DFT results

Calculations on HoMg3Au4 (Im-3m) with vdW-DF3-opt2 yield a cell volume per atom of 19.1 Å^3/atom.
With r2SCAN+U, we obtain for Sr2FeOsO6 (P4/m) a cell volume per atom of 12.2 Å^3/atom.